Simulation summary

At the PBE+SOC level, LiLaIn6 (P4/mmm, #123) shows a density of states within about 0.2 eV of the Fermi level of 0.497 states/eV per atom.

According to revTPSS, L11 CuNi (R-3m) has a mean Fermi velocity of 3.665 10⁵ m/s.

At the PET-MAD-S 1.6 (machine-learned potential) level, WSe3 (Pm-3m) shows a volume of 29.2 Å³/atom.

According to rVV10, PbMnCl6 (Pmma, #51) has a lattice constant a of 6.443 Å, a lattice constant b of 10.76 Å, a lattice constant c of 6.160 Å, a density of 3.693 g/cm³ and a mean distance to the nearest neighbour of 2.597 Å.

According to DFT-LDA, an ultrathin sheet of HfPtSe2Te2 has a density of states within about 0.2 eV of the Fermi level of 0.190 states/eV per atom.

According to DFT (PBEsol), SrMgGe (F-43m, #216) (constrained to the CaMgGe lattice) has an elastic constant C44 of 18.63 GPa, a Poisson's ratio (Hill average) of 0.312, a longitudinal speed of sound in a polycrystal of 4.826 km/s, a transverse speed of sound in a polycrystal of 2.525 km/s and an elastic Debye temperature of 286.4 K.

At the vdW-DF-cx level, W3MoS2Te6 (Pm, #6) (under 2 GPa pressure) shows a density of states within about 0.4 eV of the Fermi level of 0.309 states/eV per atom.

At the DFT (PBEsol) level, ZrCuPb2 (P4/nmm, #129) (+3.6% biaxial strain parallel to (001)) shows a strain normal to the (001) plane of -3.703 %.

According to HSE06 hybrid DFT, an ultrathin sheet of WSeTe has a calculated band gap of 1.85 eV.

According to PBE+D3(BJ), CdZnGa4O8 (C2/m, #12) (under biaxial strain of +1% in the (001) plane, other dimensions fixed) has an electron effective mass of 0.17 m_e.

According to DFT (PBEsol), thorium ditelluride (Pnma, #62) has a volume of 30.3 Å³/atom.

At the DFT (PBE) level, InGaAlN3 (Cm) (+1.2% biaxial strain in the (010) plane) shows a longest distance from Al to its first shell of neighbours of 1.985 Å and a strain normal to the (010) plane of -0.749 %.